With strained cells' stresses (r2SCAN), we obtain for SiTe4Zn2 (I-42m) a longitudinal modulus M passed to AMSET of 59 GPa. Calculations on AlO4V2 (Fd-3m) with Meep, on r2SCAN yield a WGP extinction ratio at 193 nm of 9.7 dB and a pass-axis transmittance of the wire grid at 193 nm of 46 %.